DFT results

We ran GGA-PBE on Ta₅As₄(110) (I4/m) (13.8 Å film) and found that its N(E) within ~0.2 eV of EF is 0.429 states/eV per atom.
When Hf₂Ni₃Si₄(110) (Cmce) (9.6 Å film) is calculated with GGA-PBEsol, the N(E) within ~0.2 eV of EF is 0.422 states/eV per atom.
We ran GGA-PBE on rock-salt ScSb(001) (5.9 Å film) (remark: doubtful) and found that its N(E) within ~0.2 eV of EF is 0.147 states/eV per atom.
When beta-MoGe₂ (I4/mmm) is calculated with r²SCAN, the N(E) within ~0.2 eV of EF is 0.181 states/eV per atom and the average vF is 4.036 10⁵ m/s.
We ran GGA-PBEsol on IrCu(112̄0) (P6̄m2) (4.0 Å film) and found that its N(E) within ~0.2 eV of EF is 1.112 states/eV per atom.
When a sheet of ZrTe2 (P-3m1) (2 layers) is calculated with DFT-LDA, the N(E) within ~0.2 eV of EF is 0.325 states/eV per atom.
We ran r²SCAN on ZrTi₂ (P6̄m2) and found that its N(E) within ~0.2 eV of EF is 1.036 states/eV per atom and its average vF is 2.398 10⁵ m/s.
When LiBe₂PbGe(100) (P4/nmm) (7.9 Å film) is calculated with GGA-PBEsol, the N(E) within ~0.2 eV of EF is 0.176 states/eV per atom.